r²SCAN+rVV10 gives the band of the wag of SiH2 bonded to two O (one mode per cell) at the reacting site after the step O-SiH2(NEt2)* + H2O → O-SiH2(OH)* + HNEt2 (earlier: SiH2(NEt2)2 binds at O-H and loses NEt2 as HNEt2) on a-InGaZnO₄ (6.9 OH/nm²) (slab model with a cell area of 1.2 nm²) (remark: one small patch, and a learned potential made the glass; the product may have lower forms) a contribution of the assigned motion to the band of 63 %. r²SCAN+rVV10 predicts that the band of the wag of CH2 bonded to C and Ga (mixed with the rock of CH3 bonded to C; 2 modes per cell) at the reacting site after the step O-H* + GaEt3 → O-GaEt2* + C2H6 on OH-covered monoclinic HfO₂(-111) (2.3 terminal OH nm⁻², 2.3 bridging OH nm⁻²) (slab model with a cell area of 1.3 nm²) (remark: the product may have lower forms) has a contribution of the assigned motion to the band of 54 %.